Calculated properties

zirconium tantalum titanium silicide (ZrTaTiSi6) (P2, #3); DFT (PBEsol) (remark: without LO-TO splitting); highest phonon wavenumber at q = 0 (without LO–TO splitting): 395 cm⁻¹
intermetallic Ti2RuZn (P4/mmm, #123), uniaxial strain ∥ [001]: -1%; DFT (PBEsol); softest optical mode frequency at q = 0 (negative if unstable): 158.4 cm⁻¹